Within WC, the (010) facet of aluminum(III) oxide in P2₁/c (12.0 Å thick) is found to have an ionization potential of 7.31 eV.

The (001) facet of rutile hafnium(IV) oxide in P4₂/mnm (8.0 Å thick) was studied in HSE06@PBE, where its calculated band gap equals 4.78 eV. As measured, bulk HfO2 (phase not stated) has a band gap of 5.5 eV (bulk).

A substitutional As impurity at the S site (5-fold site) in Ba₂SiO₂S₂ in P2₁/m (1 out of 8) was studied in M05-2X, where its calculated E_gap (HOMO-LUMO) equals 3.816 eV, its total spin moment ms of the cell equals 1 μB and its max. atomic spin moment ms equals 0.391 μB.

Within GGA-PBEsol, a substitutional Au impurity at the Rh site in Mg₂RhSn in P6₃/mmc (1 out of 8) is found to have a near-Fermi-level density of states (DOS, window half-width ≈ 0.4 eV) of 0.313 states/eV per atom.

Within HSE06 hybrid DFT, MgCd₃B₈ in P6/mmm is found to have a calculated band gap of 0.00 eV.

MnRuP₄ in P2/m was studied in PBEsol+SOC, where its total magnetic moment per atom equals 0.17 Bohr magnetons per atom.

A neutral vacancy on the Sb sublattice in B₄PAsSb₂ in I4̄2m (32-atom supercell, referenced to the pure elements) was studied in MACE-MPA-0 (machine-learned potential), where its E_form equals 2.51 eV.

SrMgPdSi₂ in I4̄m2 was studied in GGA-PBEsol, where its enthalpy of formation equals -0.58 eV/atom.

The (111) facet of L12 VPd₃ (4.4 Å thick) was studied in r2SCAN meta-GGA, where its total magnetic moment per atom equals 0.55 Bohr magnetons per atom.

Within TASK, CdSnO3 in R-3c is found to have a calculated band gap of 2.40 eV. Experimentally, CdSnO3 (perovskite) has a band gap of 3.0 eV.

Within GGA-PBEsol, a substitutional Cl impurity at the O site (5-fold site) in sodium lithium carbonate in P6̄2m (1 out of 18) (remark: doubtful) is found to have a calculated max. energy gap near EF of 1.788 eV.

NaAgF₆ in R3̄ was studied in HSE06 hybrid DFT, where its calculated max. energy gap near EF equals 3.539 eV and its calculated E_gap (HOMO-LUMO) equals 3.539 eV.

The (110) facet of Y₂RuCo in Fm3̄m (7.1 Å thick) was studied in PBEsol+SOC, where its E_surf equals 1.69 J/m^2.

Within HSE06 hybrid DFT, RuFeSi in Cmcm is found to have a calculated band gap of 0.00 eV.

Within r2SCAN+D3(BJ)-ATM, a substitutional Sr impurity at the K site in K₂B₂ZrO₆ in R3̄m (1 out of 8) is found to have a total spin moment ms of the cell of 0.929 μB and a max. atomic spin moment ms of 0.329 μB.

Within MACE-MPA-0 (machine-learned potential), a neutral Lu antisite on the Ir site in Lu₂Ir₂O₇ in Fd3̄m (44-atom supercell, referenced to the pure elements) is found to have an E_form of -7.07 eV.

Within r2SCAN meta-GGA, a substitutional Y impurity at the Ti site in C11b Ti₂Pd (1 out of 18) is found to have a lattice constant a of 3.130 Å, a length of lattice vector c of 10.02 Å, a doped-site bond distance d_avg, averaged over the 14 nearest neighbours of 3.031 Å and a volume change per atom of 2.691 %.

Within GGA-PBEsol, a neutral O interstitial defect in MoPd₉Ag₂ in P4/mmm (periodic cell with 24 atoms) is found to have a near-Fermi-level density of states (DOS, window half-width ≈ 0.4 eV) of 0.811 states/eV per atom.

Within HSE06 hybrid DFT, a substitutional Sr impurity at the Nb site in Nb₂AlC MAX phase in P6₃/mmc (1 out of 16) is found to have a substitution energy of 4.34 eV.

A substitutional Cu impurity at the Zn site in CdZn₂S₂Te in Imm2 (dopant: Cu, 25%) was studied in optPBE-vdW, where its calculated E_gap (HOMO-LUMO) equals 0.000 eV.

The (001) surface of VCuAl in P4/nmm (8.4 Å film) was studied in r2SCAN meta-GGA, where its near-Fermi-level density of states (DOS, window half-width ≈ 0.2 eV) equals 0.557 states/eV per atom.

Within PBEsol+D3(BJ), gamma-magnesium orthogermanate (remark: doubtful: it includes the strain energy of another functional's geometry) is found to have an enthalpy of formation of -2.46 eV/atom.

Within HSEsol, a neutral H interstitial defect in Ba₂SrAg in R3m (periodic cell with 28 atoms) is found to have a near-Fermi-level density of states (DOS, window half-width ≈ 0.4 eV) of 0.962 states/eV per atom.

Within BLYP, a substitutional Ir impurity at the Rh site in CuRhSiS₄ in Imma (1 out of 4) (remark: doubtful: it includes the strain energy of another functional's geometry) is found to have a substitution energy of 0.28 eV.